Simulation summary

- gas-phase reaction SiHMe(OEt)2 + HF → SiHMeF(OEt) + EtOH: ωB97M(2)//PBE0-D3(BJ) (remark: not checked against measurements) reaction enthalpy at 298 K -40.6 kJ mol⁻¹